Computed values

According to GFN1-xTB (tight binding), Ag2BeBr4 (space group I-42m, No. 121) has a second-order elastic constant C33 of 30.25 GPa, a second-order elastic constant C44 of 5.94 GPa, a highest Gamma-point phonon wavenumber of the calculated cell of 522.7 cm⁻¹, a Poisson's ratio from the Hill-averaged bulk and shear moduli of 0.391, a polycrystalline longitudinal sound velocity of 2.369 km s⁻¹ and a transverse sound velocity vt of the polycrystalline aggregate of 1.001 km s⁻¹.
According to GGA-PBEsol, ordered Mg0.5Zn1.5Pd (space group P6/mmm, No. 191) has a second-order elastic constant C33 of 252.8 GPa, a second-order elastic constant C44 of 43.44 GPa, a Poisson's ratio from the Hill-averaged bulk and shear moduli of 0.335, a polycrystalline longitudinal sound velocity of 4.728 km s⁻¹, a transverse sound velocity vt of the polycrystalline aggregate of 2.355 km s⁻¹ and a ΘD (elastic) of 313.8 K.
According to HSE, Al3CoSc3Ge2 (space group P-62m, No. 189) has a second-order elastic constant C33 of 215.3 GPa, a second-order elastic constant C44 of 109.3 GPa, a Poisson's ratio from the Hill-averaged bulk and shear moduli of 0.183, a polycrystalline longitudinal sound velocity of 7.024 km s⁻¹, a transverse sound velocity vt of the polycrystalline aggregate of 4.376 km s⁻¹ and a ΘD (elastic) of 561.2 K.
At the HSE level, Ti3BC3 (space group P4/mmm, No. 123) shows a second-order elastic constant C33 of 627.0 GPa, a second-order elastic constant C44 of 152.2 GPa, a Poisson's ratio from the Hill-averaged bulk and shear moduli of 0.203, a polycrystalline longitudinal sound velocity of 10.19 km s⁻¹, a transverse sound velocity vt of the polycrystalline aggregate of 6.222 km s⁻¹ and a ΘD (elastic) of 957.0 K.
At the GGA-PBEsol level, YInNa2I6 (space group R3, No. 146) shows a second-order elastic constant C33 of 19.92 GPa, a second-order elastic constant C44 of 6.56 GPa, a Poisson's ratio from the Hill-averaged bulk and shear moduli of 0.353, a polycrystalline longitudinal sound velocity of 2.190 km s⁻¹, a transverse sound velocity vt of the polycrystalline aggregate of 1.043 km s⁻¹ and a ΘD (elastic) of 102.3 K.
According to HSE, GaMgSrGe2 (space group I-4m2, No. 119) has a second-order elastic constant C33 of 79.74 GPa, a second-order elastic constant C44 of 12.98 GPa, a Poisson's ratio from the Hill-averaged bulk and shear moduli of 0.334, a polycrystalline longitudinal sound velocity of 3.984 km s⁻¹, a transverse sound velocity vt of the polycrystalline aggregate of 1.988 km s⁻¹ and a ΘD (elastic) of 235.1 K.
At the GGA-PBEsol level, aluminum diboride (space group P6/mmm, No. 191) shows a second-order elastic constant C33 of 397.4 GPa, a second-order elastic constant C44 of 45.87 GPa and a Poisson's ratio from the Hill-averaged bulk and shear moduli of 0.231.
According to GGA-PBEsol, W6Ti (space group R-3m, No. 166) has a second-order elastic constant C33 of 441.3 GPa, a second-order elastic constant C44 of 136.0 GPa, a Poisson's ratio from the Hill-averaged bulk and shear moduli of 0.308, a polycrystalline longitudinal sound velocity of 5.135 km s⁻¹, a transverse sound velocity vt of the polycrystalline aggregate of 2.707 km s⁻¹ and a ΘD (elastic) of 360.7 K.
At the GGA-PBEsol level, AuNaH2 (space group R-3m, No. 166) shows a second-order elastic constant C33 of 63.18 GPa, a second-order elastic constant C44 of 10.27 GPa, a Poisson's ratio from the Hill-averaged bulk and shear moduli of 0.355, a polycrystalline longitudinal sound velocity of 2.206 km s⁻¹, a transverse sound velocity vt of the polycrystalline aggregate of 1.045 km s⁻¹ and a ΘD (elastic) of 145.3 K.
According to GGA-PBEsol, In2CdSiO6 (space group R3, No. 146) has a second-order elastic constant C33 of 218.6 GPa, a second-order elastic constant C44 of 48.65 GPa, a Poisson's ratio from the Hill-averaged bulk and shear moduli of 0.336, a polycrystalline longitudinal sound velocity of 6.064 km s⁻¹, a transverse sound velocity vt of the polycrystalline aggregate of 3.013 km s⁻¹ and a ΘD (elastic) of 446.7 K.
At the rVV10 level, Ge3Sc2SeTe5 (space group R3m, No. 160) shows a second-order elastic constant C33 of 38.01 GPa, a second-order elastic constant C44 of 17.99 GPa and a Poisson's ratio from the Hill-averaged bulk and shear moduli of 0.251.
According to GGA-PBEsol, CaZr2Pd2 (space group I4/mmm) has a second-order elastic constant C33 of 108.7 GPa, a second-order elastic constant C44 of 25.33 GPa, an orientationally averaged unscreened plasma frequency of 2.894 eV, an intraband plasma energy for polarisation parallel to the basal plane of 2.950 eV, an unscreened plasma frequency along c of 2.778 eV and a ⟨ρλ⟩ (orientational average) of 24.03 10⁻¹⁶ Ω m².
According to HSE, PtZrGe (space group P63mc, No. 186) has a second-order elastic constant C33 of 214.2 GPa, a second-order elastic constant C44 of 77.92 GPa, a Poisson's ratio from the Hill-averaged bulk and shear moduli of 0.299, a polycrystalline longitudinal sound velocity of 4.755 km s⁻¹, a transverse sound velocity vt of the polycrystalline aggregate of 2.544 km s⁻¹ and a ΘD (elastic) of 324.1 K.
According to GGA-PBEsol, Zn4Rh2La (space group I4/mmm, No. 139) has a second-order elastic constant C33 of 246.8 GPa, a second-order elastic constant C44 of 28.66 GPa, a Poisson's ratio from the Hill-averaged bulk and shear moduli of 0.350, a polycrystalline longitudinal sound velocity of 4.565 km s⁻¹, a transverse sound velocity vt of the polycrystalline aggregate of 2.191 km s⁻¹ and a ΘD (elastic) of 291.4 K.
According to r²SCAN, Au3Sr2Ge (space group R-3m, No. 166) has a second-order elastic constant C33 of 101.7 GPa, a second-order elastic constant C44 of 22.50 GPa, a Poisson's ratio from the Hill-averaged bulk and shear moduli of 0.346, a polycrystalline longitudinal sound velocity of 3.180 km s⁻¹, a transverse sound velocity vt of the polycrystalline aggregate of 1.543 km s⁻¹ and a ΘD (elastic) of 182.4 K.
According to GGA-PBEsol, Cu3Ni2Ba (space group P6/mmm, No. 191) has a second-order elastic constant C33 of 195.4 GPa, a second-order elastic constant C44 of 59.04 GPa, an orientationally averaged unscreened plasma frequency of 4.040 eV, an intraband plasma energy for polarisation parallel to the basal plane of 3.974 eV, an unscreened plasma frequency along c of 4.170 eV and a ⟨ρλ⟩ (orientational average) of 15.16 10⁻¹⁶ Ω m².
According to GGA-PBEsol, PdNbGe (space group P-62m, No. 189) has a second-order elastic constant C33 of 262.2 GPa, a second-order elastic constant C44 of 110.8 GPa, a Poisson's ratio from the Hill-averaged bulk and shear moduli of 0.309, a polycrystalline longitudinal sound velocity of 5.700 km s⁻¹, a transverse sound velocity vt of the polycrystalline aggregate of 2.995 km s⁻¹ and a ΘD (elastic) of 399.3 K.
At the HISS+SOC level, ordered Cs2Te0.5Se0.5 (space group P4/mmm, No. 123) shows a second-order elastic constant C33 of 21.16 GPa, a second-order elastic constant C44 of 4.29 GPa, a Poisson's ratio from the Hill-averaged bulk and shear moduli of 0.320, a polycrystalline longitudinal sound velocity of 2.239 km s⁻¹, a transverse sound velocity vt of the polycrystalline aggregate of 1.151 km s⁻¹ and a ΘD (elastic) of 101.4 K.
According to GGA-PBEsol, Bi2Cd2Mg (space group P-3m1, No. 164) has a second-order elastic constant C33 of 68.22 GPa, a second-order elastic constant C44 of 14.95 GPa and a Poisson's ratio from the Hill-averaged bulk and shear moduli of 0.429.
According to GGA-PBEsol, Zr2TiAu (space group P42/mmc) has a second-order elastic constant C33 of 262.2 GPa, a second-order elastic constant C44 of 51.23 GPa, a Poisson's ratio from the Hill-averaged bulk and shear moduli of 0.296, a polycrystalline longitudinal sound velocity of 4.840 km s⁻¹, a transverse sound velocity vt of the polycrystalline aggregate of 2.603 km s⁻¹ and a ΘD (elastic) of 324.8 K.
According to HSE, AlIr3Ti2 (space group P4/mmm, No. 123) has a second-order elastic constant C33 of 417.5 GPa, a second-order elastic constant C44 of 113.3 GPa, a Poisson's ratio from the Hill-averaged bulk and shear moduli of 0.288, a polycrystalline longitudinal sound velocity of 5.585 km s⁻¹, a transverse sound velocity vt of the polycrystalline aggregate of 3.046 km s⁻¹ and a ΘD (elastic) of 416.8 K.
At the GGA-PBEsol level, Zr2Ta3TiN6 (space group R32, No. 155) shows a second-order elastic constant C33 of 611.4 GPa, a second-order elastic constant C44 of 144.1 GPa, a Poisson's ratio from the Hill-averaged bulk and shear moduli of 0.263, a polycrystalline longitudinal sound velocity of 7.021 km s⁻¹, a transverse sound velocity vt of the polycrystalline aggregate of 3.983 km s⁻¹ and a ΘD (elastic) of 598.9 K.
At the optPBE-vdW level, SrSbAsO6 (space group P312) shows a second-order elastic constant C33 of 116.4 GPa, a second-order elastic constant C44 of 43.01 GPa, a Poisson's ratio from the Hill-averaged bulk and shear moduli of 0.284, a polycrystalline longitudinal sound velocity of 5.826 km s⁻¹, a transverse sound velocity vt of the polycrystalline aggregate of 3.200 km s⁻¹ and a ΘD (elastic) of 440.4 K.
According to optPBE-vdW, GeSb4Se7 (space group P-3m1, No. 164) has a second-order elastic constant C33 of 32.51 GPa, a second-order elastic constant C44 of 17.91 GPa and a Poisson's ratio from the Hill-averaged bulk and shear moduli of 0.232.